DFT results

- Ti5Ge3 [P63/mcm], V substituting for Ti (8-fold site), 10% V: DFT-PBEsol mean density of states in a window of roughly ±0.4 eV centred on E_F 0.718 states/eV per atom
- WC-type TaN, neutral vacancy on the Ta sublattice, supercell size: 36 atoms: BLYP mean density of states in a window of roughly ±0.4 eV centred on E_F 0.193 states/eV per atom
- monoclinic Zr₈C₃N₅ [Cm], O substitutional on N (site 2 of 5), 10% O doping: DFT-r2SCAN mean density of states in a window of roughly ±0.4 eV centred on E_F 0.258 states/eV per atom
- φ-AgIn₂ [I4/mcm], Cd substitutional on In, 25% Cd doping: LAK mean density of states in a window of roughly ±0.4 eV centred on E_F 0.397 states/eV per atom